Computed values

Within RPBE, W substitutional for Cu at the θ-CuAl2 (211) twin boundary (solute concentration at the boundary of 1 atom/0.74 nm²) (remark: not checked against measurements; may depend strongly on the coverage) is found to have a Rice-Wang embrittlement energy per solute atom, signed negative for embrittlers and positive for cohesion enhancers, solute at its lowest-energy site on either fracture surface of 0.05 eV. Within r2SCAN+rVV10 on rescaled PBEsol geometries, the (30-32) surface of Co (P63/mmc) (unreconstructed, terrace ending in a close pair of planes, vicinal to (10-11), second lowest-energy edge termination in PBEsol, whose least coordinated atom is Co with 6 neighbours) (remark: not checked against measurements) is found to have a work function φ of 4.59 eV. In the lab, Co (phase not stated) shows a work function of 5 eV (typical literature value). C_Si associated with H near the interface of SiO2 on 4H-SiC(11-20) (interface 1, 0.9 Å inside the 4H-SiC) was studied in hybrid DFT (HSE06) (remark: one site in one model; this method missed its lab check), where its thermodynamic charge-state transition energy (+1/-1) measured from the valence band top of 4H-SiC equals 1.75 eV. A surface Ga atom (bonded to 3 N, and to I of the adsorbate; level with the adsorbate-free surface's top heavy atom) beside reacted SiH2I2 (split into H2ISi (on Ga and N) and I (on Ga)) on bare GaN(10-10) (coverage 1.01 per nm²) was studied in PBEsol ΔSCF on r2SCAN+rVV10 geometries (remark: its lab check passed, but had no case like this; other products may be lower), where its ΔEB(Ga 2p3/2) relative to the substrate line equals 0.85 eV.